Calculated properties

| Formula | Space group | System | Theory | Remark | Atomic volume [Å^3/atom] |
|---|---|---|---|---|---|
| LaZr2Ir2 | I4/mmm | - | MS2 | - | 22.4 |
| monoclinic Al₆SbAs₅ | Cm, No. 8 | - | BEEF-vdW | - | 25.6 |
| RuRh3Ga4 | P4/mmm | - | HSE12 | - | 13.4 |
| SrFeCoSi2 | F222 | - | HSE06 hybrid DFT | - | 16.7 |
| orthorhombic Rb₂P₃N₃ | Fmmm, No. 69 | - | PET-OMat-S+D3(BJ) (machine-learned potential) | doubtful: it relaxed to a cell whose proportions differ from the given one's by over 8% | 23.9 |
| hexagonal HfZrGa | P6₃/mmc, No. 194 | - | r2SCAN meta-GGA | - | 19.5 |
| monoclinic RbKPb₂S₃ | Cm, No. 8 | - | WC | - | 32.7 |
| tetragonal CaZrIr₂ | P4/mmm, No. 123 | - | DFT (PBEsol) | - | 18.4 |
| triclinic Ba₃As₂P₄N₈O₆ | P1̄, No. 2 | ε_[001] = +1.2%, uniaxial | HSE06 hybrid DFT | - | 13.8 |
| Ga2AlAs2Sb5 | R3m | - | MACE-MPA-0 (machine-learned potential) | - | 30.3 |
| tetragonal BaSrCa₂P₂O | I4mm, No. 107 | ε_[001] = -1%, uniaxial | DFT-LDA | - | 23.1 |
| rhombohedral Cd₄HgSSe₄ | R3m, No. 160 | under biaxial strain of +1.6% in the (0001) plane | Stillinger-Weber (force field) | - | 27.8 |